At the r2SCAN+rVV10 level, the band of the Si-O stretch of O bonded to Hf and Si (mixed with the Si-O stretch of OH bonded to Si; the higher in wavenumber of 2 such; one mode per cell) at the reacting site after the step O-H* + (O)2Hf(C5H5)(NMe2)* → (O)3Hf(C5H5)* + HNMe2 (earlier: HfCp(NMe2)3 binds at O-H and loses NMe2 as HNMe2, then the grafted group loses NMe2 as HNMe2 to another O-H) on amorphous SiO2 slab bearing 4.1 OH per square nanometer of surface (cell area 1.5 nm²) (remark: one small patch, and a learned potential made the glass; the product may have lower forms) shows an average interatomic distance in the bonds that stretch of 1.617 Å, a longitudinal Cartesian force constant between the bonded atoms of 25.4 eV/Å² and a participation of the named motion in the band of 51 %. At the rev-vdW-DF2 level, the band of the symmetric Ge-H stretch of GeH3 bonded to Ge (2 modes per cell) at the reacting site after the step Ge2H6(g) → GeH3* + GeH3* (at two bonded surface atoms (bare Ge and bare Ge)) on otherwise H-passivated (110) surface of Si (cell area 1.3 nm²) (remark: the product may have lower forms) shows an average interatomic distance in the bonds that stretch of 1.544 Å.